- Nd$_{3}$Cu$_{3}$Sb$_{4}$ [#220]: DFT (r2SCAN) (remark: 4f moments left out) magnetization M 0.0 μB per atom
- Na$_{4}$Li$_{3}$Ba$_{8}$AgTe$_{8}$F$_{8}$ [#111], substitutional K impurity at the Ba site (KBa): r2SCAN+rVV10, against HSE06's band edges dopant acceptor ionisation energy from the valence-band edge 0.31 eV, energy separation between the deepest defect level and the nearest band edge 0.31 eV
- Zr3O3N2 [P-1], (1-10) surface: DFT (r2SCAN) surface energy per unit area 1.2 J m-2
- LiHf3N4 [R-3m], (0001) surface: DFT (r2SCAN) surface energy per unit area 0.8 J m-2
- ZrNiGe [#62]: r2SCAN+rVV10 ΔE$_{f}$ -0.8 eV per atom
- KIrPtSiAs [Imm2]: DFT (r2SCAN) ΔE$_{f}$ -0.5 eV per atom
- MgHgO2 [P63/mmc]: the study of doping limits (r2SCAN, against HSE06's band edges) p-type pinning level E$_{pin}$ − E$_{VBM}$ -0.04 eV, n-type doping limit below the conduction band minimum -0.53 eV
- Ag$_{7}$NiAl$_{8}$Te$_{15}$I [#1]: HSEsol ΔE$_{f}$ -0.4 eV per atom
- ZnMo$_{2}$O$_{7}$ [#4]: DFT (r2SCAN) magnetization M 0.0 μB per atom
- NaRu$_{11}$O$_{44}$(BrO$_{3}$) [#1]: hybrid DFT (HSE06) calculated bandgap energy 1.2 eV
- Ge$_{2}$SiO$_{6}$ [#14]: DFT (r2SCAN) theoretical density 5.66 g/cc, E$_{coh}$ per atom 5.43 eV per atom
- W3C2 [P31m]: DFT (r2SCAN) calculated bandgap energy 0.0 eV
- Rb4Hf2B7N7F12 [P-3]: r2SCAN+rVV10 (remark: no self-trapped carrier was found) self-trapping energy E$_{ST}$ of a hole 0.00 eV
- (20$\bar{2}$1) TaWC$_{2}$ surface [#194]: DFT (r2SCAN) surface energy per unit area 2.3 J m-2
- Fe$_{2}$Al$_{2}$Ge [#12]: DFT (r2SCAN) magnetization M 0.0 μB per atom
- TeSe$_{3}$O [#1]: derived from a search for surface states (r2SCAN+rVV10) (remark: a learned potential puts a cut that couldn't be used 0.14 J/m² lower) bulk bandgap retention at the surface with a semilocal functional 58 %
- NaCaHO [#6]: r2SCAN+rVV10 rigidity modulus 44 GPa, Young's modulus E 104 GPa
- Nb$_{2}$MoO$_{3}$ [#123]: DFT (PBEsol) magnetization M 0.0 μB per atom
- (310) half-Heusler LiGaSn surface [#216]: DFT (r2SCAN) surface energy per unit area 0.7 J m-2
- Ba$_{2}$PtO$_{3}$ [#71]: hybrid DFT (HSE06) average volume per atom 18 Å3/atom
- CdZnTe$_{2}$ [#33]: r2SCAN+rVV10 theoretical density 5.76 g/cc, energy above the convex hull of competing phases 7 meV/atom, E$_{coh}$ per atom 2.52 eV per atom
- HgSO$_{4}$ [#31]: hybrid DFT (HSE06) ΔE$_{f}$ -1.1 eV per atom; vs experimental value: formation enthalpy = -165.1 kcal/mol
- (010) Ta$_{3}$AlC surface [#63]: DFT (r2SCAN) work function 4.3 eV
- Sr$_{3}$Sb$_{2}$O$_{6}$ [#148]: hybrid DFT (HSE06) calculated minimum direct band gap 4.19 eV, calculated E$_{gap}$ with SO coupling 4.03 eV
- WO$_{2}$(SeO$_{4}$) [#14]: HSE06+D3 calculated bandgap energy 4.0 eV
- CsSbTeSe [R3m]: r2SCAN+rVV10 rigidity modulus 18 GPa, Young's modulus E 46 GPa
- IrSi5P3 [P1]: DFT (r2SCAN) bulk modulus K 131 GPa
- Os$_{3}$Ir$_{2}$ZnSi$_{4}$ [#166], compare: mixture: DFT-LDA volume in the local-density approximation 12.59 Å3/atom, formation energy in the local density approximation -0.406 eV per atom
- NaScS2 [R-3m]: DFT (r2SCAN) magnetization M 0.0 μB per atom
- TlGdSe$_{2}$ [#227]: DFT (r2SCAN) ΔE$_{f}$ -1.5 eV per atom
- Ba$_{2}$(SO$_{4}$)$_{2}$·H$_{2}$O [#144]: hybrid DFT (HSE06) calculated minimum direct band gap 7.40 eV
- CaYGaGeO6 [Pc], (012) surface: r2SCAN+rVV10 surface energy per unit area 1.6 J m-2